Formula  Symmetry  Theory  Result  experimental value
CsCl-type TmAu  Pm-3m  r²SCAN  density 13.90 g/cm³; energy above competing phases 28 meV/atom; states at Fermi level 0.46 per eV per atom  -
K2CaMgSb2  Ibam  PBE  density 2.96 g/cm³; energy above competing phases 7 meV/atom; cohesive energy 2.45 eV/atom  -
WMnFe  Imma  r²SCAN  density 12.90 g/cm³; cohesive energy 5.13 eV/atom; states at Fermi level 0.803 per eV per atom  -
cubic Mg₃P₂  Ia-3  r²SCAN  density 2.07 g/cm³; energy above competing phases -212 meV/atom; cohesive energy 3.20 eV/atom  density 2.06 g/cm³ (cubic, anti-Mn2O3 type)
Ti₃ZnC₂ MAX phase  -  r²SCAN  density 5.14 g/cm³; cohesive energy 5.90 eV/atom; states at Fermi level 0.33 per eV per atom  -
Be6B2O9  C2  r²SCAN  density 3.10 g/cm³; energy above competing phases 45 meV/atom; cohesive energy 6.39 eV/atom  -
KHSO4  P21  r2SCAN+rVV10  density 2.51 g/cm³; cohesive energy 4.23 eV/atom  KHSO4 (orthorhombic, Pbca): density 2322 kg/m³ (298 K)
triclinic BrF₂  P1  r2SCAN+rVV10  density 3.72 g/cm³; cohesive energy 1.89 eV/atom  -